1. germanium containing 10^20.45 gallium atoms per cm³, grown in a 10^−4 bar hydrogen atmosphere at 700 °C and then heat-treated at 600 °C: VASP (PBEsol with hybrid band edges) (remark: in holes, at the solubility limit) log₁₀(doping limit/cm⁻³) 20.49
2. BP, doped with 10^19.05 cm⁻³ Be, grown at 1100 °C with anion share 1: VASP (PBEsol with hybrid band edges) (remark: in holes, at the solubility limit) log₁₀(doping limit/cm⁻³) 18.03